Computed values

Task: estimate the PBEsol on HSE06 geometries result for Nb on Hf's site next to Si on Hf's site in monoclinic HfO2 (P21/c) (charge -2, spin 1/2, about C1 symmetry, nucleus: Nb with 7 O at 2.09 to 2.30 Å, part of the defect and with the most spin) (remark: transition-metal guests' couplings missed their lab check; may be spin-contaminated; much of the isotropic part may be the PAW potential's error; the PAW potential put a test molecule's isotropic part far off; the orbital term is left out, and may be large).
Answer: isotropic hyperfine parameter a(⁹³Nb) -274 MHz